Calculated properties

KMo3Te3 [P63/m, hexagonal] | r²SCAN+rVV10 | unscreened Drude plasma frequency ħω_p 1.57 eV | lowest of the three principal unscreened plasma energies 0.14 eV | lowest plasmon energy 0.66 eV | threshold photon energy ħω_ib for interband absorption 1.37 eV | width of the transparent window on the high-energy side of the plasmon 0.70 eV | solar absorptivity of the opaque material 61 %
Ag5La6Zn [Immm, orthorhombic] | r²SCAN | unscreened Drude plasma frequency ħω_p 3.93 eV | lowest of the three principal unscreened plasma energies 3.83 eV | lowest plasmon energy 10.89 eV | −ε′/ε″ (633 nm) 0.26 | solar absorptivity of the opaque material 41 % | fraction of daylight transmitted by a 10-nm-thick film 32 %
Au5La6Pt [Immm, orthorhombic] | r²SCAN | unscreened Drude plasma frequency ħω_p 4.39 eV | lowest of the three principal unscreened plasma energies 4.10 eV | lowest plasmon energy 10.48 eV | −ε′/ε″ (633 nm) 0.32 | solar absorptivity of the opaque material 39 % | fraction of daylight transmitted by a 10-nm-thick film 37 %
HfRhRuSc [F-43m, cubic] | r²SCAN | unscreened Drude plasma frequency ħω_p 3.72 eV | lowest plasmon energy 12.11 eV | −ε′/ε″ (633 nm) 0.10 | solar absorptivity of the opaque material 44 % | fraction of daylight transmitted by a 10-nm-thick film 33 % | mean ε2 over 800–2500 nm (interband only, no Drude term) 45